Formula, Symmetry, Case, Theory, Remark, E_vac − E_CBM [eV], experiment
w-BN, -, "(112̄0) surface, 3.8-Å-thick slab", HSE06@PBE, -, 3.5, "BN (cubic, F-43m): electron affinity -0.3 eV"
Ge₄H, -, two-dimensional crystal, HSE06, -, 3.9, -
MoSeTe, "P3̄m1, No. 164", "two-dimensional crystal, thickness 1 layer", PBE, doubtful, 3.5, -
Zn5Se4Te, I-4m2, "(100) surface, 6.1 Å film", PBEsol, -, 3.8, -
In2SeS, R3m, "sheet, 1 layer", LDA, doubtful, 4.9, -
bulk Janus 3R-MoSSe, -, "two-dimensional crystal, 2L", MS2, doubtful, 3.8, -
CaZn₂Sb₂, "P3̄m1, No. 164", "(101̄1) surface, 3.5-Å-thick slab", r2SCAN, -, 3.4, -
AlIn₅N₆, "P31m, No. 157", "(101̄0) surface, 10.5-Å-thick slab", HSE06@PBE, -, 4.7, -
LaBiS₃, "P3m1, No. 156", "(112̄0) surface, 9.2-Å-thick slab", PBE, -, 3.2, -
Hf₂TiS₆, -, "Hf_Ti× in a sheet, 36-atom supercell", HSE06, -, 5.2, -
PbFCl-type ZrOS, -, "(100) surface, 14.4-Å-thick slab", LDA, -, 5.0, -
KAuS, "Cmcm, No. 63", "(100) surface, 6.3-Å-thick slab", r2SCAN+D4, -, 2.2, -
Ge₂Bi₃SbTe₈, "Pm, No. 6", "two-dimensional crystal, thickness 1 layer", LDA, -, 4.4, -
WMoTe₄, "Pmma, No. 51", "two-dimensional crystal, 2L", HSE06@PBE, -, 3.4, -
HfSSe, "C2/m, No. 12", "two-dimensional crystal, 3L", HSE06@PBE, -, 4.7, -
CdHgTe₂, "P3m1, No. 156", "(112̄0) surface, 4.6-Å-thick slab", r2SCAN, -, 3.4, -